First-principles data

r2SCAN meta-GGA run on a-InGaZnO4 obtained at a quenching rate of 270 K ps⁻¹, O vacancy (charge +1; the missing O was bonded to 1 In, 1 Ga and 2 Zn; nearest metals Ga at 1.7 Å, In at 2.4 Å, Zn at 2.4 Å, Zn at 2.9 Å and Zn at 3.4 Å) (remark: not checked against measurements; a learned potential made the glass; the structure isn't a minimum in HSE06; this form is never the stable one in HSE06) finished: In, Ga and H hyperfine-induced ESR width (SD of the full spectrum about its centre) = 67.5 mT, square root of the second central moment of the full EPR spectrum due to In, Ga and H hyperfine interactions without the nucleus contributing most = 33.9 mT, participation ratio P of the spin distribution (~170-atom cell, whole cell = 1) = 0.048
RPBE//rev-vdW-DF2 run on reaction Mo((CH3)3CN)2(N(CH3)2)2(g) + 2 SiH4(g) → MoSi2(s) + 2 CH3C(CH2)CH3(g) + 2 CH3NCH2(g) + 3 H2(g) + 2 NH3(g) (remark: this method missed its lab check, putting depositions too far uphill) finished: reaction energy without zero-point or thermal corrections = -0.39 eV, Δ_rG at 200 °C, p_i = 1 bar for every gas = -4.68 eV, Δ_rG at 300 °C, p_i = 1 bar for every gas = -5.52 eV, Δ_rG at 400 °C, p_i = 1 bar for every gas = -6.36 eV
DD-PBE0 run on N-doped amorphous In-Ga-O (one N_O, In:Ga = 2:1), at an O site originally bonded to Ga at 1.85 Å, In at 2.17 Å, In at 2.18 Å, Ga at 2.23 Å (remark: a learned potential made the glass; not checked against measurements, and a related check on crystals missed; a single hole may be bound too weakly; one site in one model) finished: (0/+1) donor level below the conduction band = 0.83 eV, (-1/0) acceptor level below the conduction band = 1.09 eV, (0/+1) donor level above the valence band = 2.28 eV, (-1/0) acceptor level above the valence band = 2.01 eV
binary-encounter-Bethe (BEB) theory on Hartree-Fock orbitals with an ωB97M-V threshold run on gaseous GaCl(OMe), name: chloro(methoxo)gallium (remark: not checked against measurements) finished: 70 eV total electron ionisation (EI) cross-section = 10.1 Å², 100 eV total electron ionisation (EI) cross-section = 9.95 Å², 200 eV total electron ionisation (EI) cross-section = 8.15 Å², 500 eV total electron ionisation (EI) cross-section = 5.02 Å², 1000 eV total electron ionisation (EI) cross-section = 3.14 Å²